TiN [P-62m]
functional: PBEsol+DMFT
largest screened d-shell local moment in the paramagnetic phase: 0.184 μB
maximum equal-time d-shell moment: 1.457 μB
quasiparticle mass renormalization: 1.188